First-principles data

crystal	space group	system	functional	V/N [Å3/atom]
Ni$_{4}$SiGe$_{3}$	Pm	+3% biaxial strain in the (010) plane	MACE-MPA-0 (machine-learned potential)	13.4